First-principles data

CsTlAl2Cl8 (R-3); r²SCAN+rVV10; electric field gradient Vzz at Cs: -4.70 ×10²¹ V/m²; ηQ(Cs): 0.00; magnitude of the Cs quadrupole coupling constant: 0.390 MHz; highest-frequency Cs NQR line: 0.084 MHz; electric field gradient Vzz at Tl: 0.86 ×10²¹ V/m²; ηQ(Tl): 0.00
Ho5Zr3Ni16As12 (No. 189); r2SCAN meta-GGA; formation energy: -0.90 eV per atom